Computed values

compound & case & theory & remark & lower bound on the imaginary frequency of the transition state [1/cm] \\
\hline
α-quartz SiO2(0001) with 9.7 geminal silanols per nm² & etch step (*O)2SiF2 + Cl2(g) → (*O)SiClF2 + *OCl (Cl2 breaking the Si-O back bond), 1.44 nm² cell & r2SCAN+rVV10 & so low a frequency is only rough & 106 \\